r2SCAN run on Al6GaInAs8 (#44) finished: energy of mixing from GaAl3As4 and InAl3As4 in the Amm2 structure = 1.903 meV/atom